DFT results

[rev-vdW-DF2] N adatom on the Rh(111) surface with an initial Cl areal density of 6.0 nm⁻², cell cross-section 1.01 nm^2: shortest N-Rh distance (adsorbate N, surface Rh) = 1.86 Å